First-principles data

Task: estimate the HSE06 result for the (11-20) InSnSb surface (P63mc, #186) (4.2 Å thick film).
Answer: calculated band-gap energy 0.0 eV